compound	symmetry	system	theory	remark	result	lab value
Zr-In-Al compound Zr2InAl	I-4m2	(1 0 0) facet, 10.4 Å thick film	BLYP	-	workfunction 3.5 eV	-
AsGa6In2Sb7	P1	Sn_In center (site 2 of 2), 1-in-6 replacement	r²SCAN+D3(BJ)-ATM+SOC	doubtful: it includes the strain energy of another functional's geometry	ΔE_sub 0.9 eV	-
Pd-Au-Bi compound PdAuBi4	P2_1/c	(0 1 0) facet, 13.6 Å thick film	DFT (PBEsol)	-	surface formation energy 0.4 J/m2	-
MoSTe3W	P2_1/m	-	HSEsol	-	calculated bandgap energy 1.1 eV	-
AuNaO8S2	P2_1/c	neutral S_Au center, 48-atom supercell, referenced to the pure elements	DFT (PBEsol)	-	energy of formation 0.7 eV	-
Zr-Cu-Al compound ZrCuAl2	C2/m	neutral Cu_Al center, 36-atom supercell, referenced to the pure elements	r²SCAN+rVV10	doubtful: it includes the strain energy of another functional's geometry	energy of formation 0.6 eV	-
CeLuGa2O6 (cerium lutetium gallium oxide)	R32	-	DFT (PBEsol)	-	crystallographic density D_x 8.185 g/cm³; mean nearest-neighbour distance 2.025 angstrom; a 5.456 angstrom; unit-cell parameter c 12.99 angstrom; Ce–neighbour distance averaged over the 3 closest atoms 2.315 angstrom; Lu–neighbour distance averaged over the 3 closest atoms 2.184 angstrom	-
Y4RuIr2	R-3m	(0001) surface, 15.5 Å film	HSEsol	-	workfunction 2.9 eV	-
Cu2FeSnS4	I-42m	(100) surface, 13.5 Å film	HSE06 hybrid DFT	not the ground state	largest atomic spin magnetic moment 3.581 Bohr magnetons	-
AgAuLiO4P	I-4	-	PBE0	-	calculated bandgap energy 2.5 eV	-
Sc5Ga2Si (scandium gallium silicide)	Fmmm	neutral V_Sc center (11-fold site), 32-atom supercell	r2SCAN meta-GGA	-	density of electronic states g(E) within roughly 0.4 eV on either side of the Fermi level 0.853 states/eV per atom	-
Ta2Mo3	I4/mmm	neutral Mo vacancy (8-fold site), 25-atom cell	SOGGA	-	density of electronic states g(E) within roughly 0.4 eV on either side of the Fermi level 0.613 states/eV per atom	-
Mg5Zn3O8 (magnesium zinc oxide)	P2/m	Li_Mg center (site 2 of 3), 1-in-10 replacement	DFT (PBEsol)	doubtful: the moment doesn't fit the electron count, so bands are partly filled on this k-mesh	total magnetic moment per cell 0.507 Bohr magnetons; largest atomic spin magnetic moment 0.059 Bohr magnetons	-
monoclinic aluminum niobate	C2/m	Cd_Nb center, with 16.7% cadmium	HSE06 hybrid DFT	-	calculated largest energy gap near the Fermi level 1.811 eV; calculated energy separation between the highest filled and lowest empty states 0.609 eV; total magnetic moment per cell 1 Bohr magnetons; largest atomic spin magnetic moment 0.866 Bohr magnetons	-
Mn-Ga-Al compound Mn4GaAl5	C2/m	(1 0 0) facet, 11.8 Å thick film	r2SCAN meta-GGA	-	density of electronic states g(E) within roughly 0.2 eV on either side of the Fermi level 0.522 states/eV per atom; DOS spin polarization near E_F -30.17 %; largest atomic spin magnetic moment 4.058 Bohr magnetons	-
C49 zirconium disilicide	-	(1 0 0) facet, 3.7 Å thick film	SCAN+rVV10	doubtful	workfunction 4.4 eV	ZrSi2 (Cmcm): work function = 3.8 eV (298 K)